Calculated properties

| formula | space group | case | functional | remark | result |
|---|---|---|---|---|---|
| RhRu5 | #8 | - | r2SCAN | - | a 9.746 angstrom; b lattice parameter 2.702 angstrom; c-axis lattice parameter 6.339 angstrom; D_calc 12.45 g/cm³; avg. NN distance rNN 2.628 angstrom; angle β between the conventional lattice vectors a and c 103.6 ° |
| ordered Ta0.5Nb0.5C | #187 | - | LDA | doubtful | density of states N(E) averaged over approximately EF ± 0.4 eV 0.393 states/eV per atom |
| HfTeSe4 | C2/m | sheet, 3 layers | optB88-vdW | - | conduction-band effective mass 0.13 m_0 |
| Y2MgGeO6 | #148 | - | HISS | - | calculated Eg^dir 7.898 eV |
| YCaSeS | #160 | neutral Ca_Y center, 28 atoms per supercell | HSE06 | - | density of states N(E) averaged over approximately EF ± 0.4 eV 0.290 states/eV per atom |
| spinel magnesium indium selenide | - | Sb_Se center, dopant: Sb, 12.5% | AM05 | - | calculated highest occupied to lowest unoccupied eigenvalue gap 0.000 eV |
| Ir5Ru7 | #156 | - | PET-MAD-S 1.6 (machine-learned potential) | - | bulk modulus K 265 GPa |
| AgP2BiSe6 | #148 | ultrathin sheet, thickness of 2 layers | r2SCAN+D3(BJ) | - | EA 3.91 eV |
| ordered In0.25Al0.75Te | #186 | As_Te center (site 1 of 4), 1 of 24 replaced | HSE06+D3(BJ) | doubtful | net spin magnetization integrated over the cell 0.500 Bohr magnetons; largest local magnetic moment (spin contribution) 0.113 Bohr magnetons |
| Ir3Cr | #221 | Ti_Cr center, 1 of 8 replaced | r2SCAN | - | density of states N(E) averaged over approximately EF ± 0.4 eV 0.709 states/eV per atom; spin polarisation near the Fermi level 32.21 %; net spin magnetization integrated over the cell 9.606 Bohr magnetons; largest local magnetic moment (spin contribution) 2.455 Bohr magnetons |
| AlPd5Ta | #123 | neutral He_i center, 28 atoms per supercell | r2SCAN | - | maximum displacement of a host atom from its unrelaxed position 0.043 angstrom |
| ordered K0.5Na0.5MgBi | #99 | - | GW (G₀W₀@r2SCAN) | - | calculated VBM–CBM gap 1.01 eV |
| Sc4C3 | #220 | - | r2SCAN | - | calculated width of the largest electronic gap close to EF 0.584 eV; calculated highest occupied to lowest unoccupied eigenvalue gap 0.584 eV |
| ZnSc6GeN8 | #111 | As_N center (next to 1 Ge and 3 Sc), 1 of 16 replaced | DD-RSH-CAM | - | calculated width of the largest electronic gap close to EF 2.804 eV; calculated highest occupied to lowest unoccupied eigenvalue gap 2.804 eV |
| NiPtCo2 | #139 | - | PET-OMat-S (machine-learned potential) | - | bulk modulus K 166 GPa |
| Ga2InTeSSe | #8 | - | optB88-vdW | - | calculated VBM–CBM gap 0.78 eV |
| trisilver tetroxide | - | film, in (010) orientation,, ca. 9 Å thick, outermost oxygen exchanged for nitrogen | PBEsol | - | density of states N(E) averaged over approximately EF ± 0.2 eV 0.406 states/eV per atom |
| PtS2O8 | #12 | - | revM11 | - | calculated width of the largest electronic gap close to EF 9.528 eV; calculated highest occupied to lowest unoccupied eigenvalue gap 9.528 eV |
| ordered Hf0.6Zr0.4S0.8Se1.2 | #8 | - | HSE06+D3 | - | a 14.03 angstrom; b lattice parameter 3.705 angstrom; c-axis lattice parameter 14.24 angstrom; D_calc 5.921 g/cm³; avg. NN distance rNN 2.594 angstrom; angle β between the conventional lattice vectors a and c 91.37 ° |
| epsilon-indium(II) selenide | - | Ta_Se center (site 2 of 2), 1 of 16 replaced | r2SCAN+rVV10 | - | a 4.057 angstrom; c-axis lattice parameter 16.11 angstrom; average distance from the dopant site to its 3 nearest neighbors 2.615 angstrom; change in average atomic volume -2.493 % |
| CrRbCl3 | #15 | Fe_Cr center (site 2 of 2), 1 of 8 replaced | HSE06 | not the ground state | calculated width of the largest electronic gap close to EF 3.324 eV; calculated highest occupied to lowest unoccupied eigenvalue gap 3.324 eV; net spin magnetization integrated over the cell 32 Bohr magnetons; largest local magnetic moment (spin contribution) 3.674 Bohr magnetons |
| Ag3Cu2 | R-3m | - | PBEsol | - | V/N 14.7 Å^3/atom |
| AlTi5Sb2 | #15 | neutral V_Al center, 32-atom host supercell, chemical potentials taken from the elemental phases | r2SCAN | - | ΔEf 3.41 eV |
| GaNi3Pt4 | #139 | (100) face, 9.6 Å slab | HSE12s | - | calculated VBM–CBM gap 0.00 eV |
| TaNbW2 | P4/mmm | (110) surface, 6.8 Å film | r2SCAN | - | surface energy 3.08 J/m² |
| WNbS4 | #160 | neutral V_S center (site 7 of 8), 36-atom host supercell, chemical potentials taken from the elemental phases | r2SCAN+D3(BJ) | - | ΔEf 3.90 eV |
| scandium sesquitelluride | #71 | (010) face, 8.7 Å slab | vdW-DF-cx | doubtful: it includes the strain energy of another functional's geometry | surface energy 0.48 J/m² |
| NiBaGe | #64 | (001) face, 15.4 Å slab | PBEsol | - | density of states N(E) averaged over approximately EF ± 0.2 eV 0.903 states/eV per atom |
| ZnMn2C | #166 | - | r2SCAN | - | density of states N(E) averaged over approximately EF ± 0.2 eV 0.460 states/eV per atom; mean carrier speed at the Fermi energy 3.408 10⁵ m/s; spin polarisation near the Fermi level -40.82 %; largest local magnetic moment (spin contribution) 2.578 Bohr magnetons |
| Zn5NiSc6 | #65 | (010) face, 6.9 Å slab | PET-OMat-S (machine-learned potential) | - | surface energy 1.23 J/m² |
| Ni5Pt2Fe2Mn | #123 | Cu_Ni center (next to 4 Fe, 4 Ni and 4 Pt), dopant: Cu, 10% | PBEsol | - | a 2.609 angstrom; c-axis lattice parameter 17.48 angstrom; average distance from the dopant site to its 12 nearest neighbors 2.581 angstrom; change in average atomic volume 0.430 % |
| NiMg2Br6 | #12 | - | r2SCAN+D3(BJ) | doubtful | directionally averaged hole effective mass (harmonic mean) 1.065 m_0 |